Crystal; System; Method; Remark; E_ads of the reactant (negative if bound) [eV]; Reaction energy from separated reactants to product [eV]; net energy change from non-interacting reactants to product at the preferred site among those tested [eV]
α-cristobalite SiO₂(101) with 4.9 OCH₃ per 100 Å²; etch step (*O)3Si(OCH3) + H2O(g) → (*O)2Si(OCH3)(OH) + *OH (H2O breaking the Si-O back bond), simulation cell of 1.63 nm²; RPBE//r²SCAN+rVV10; not checked against measurements; 0.03; 0.67; 0.54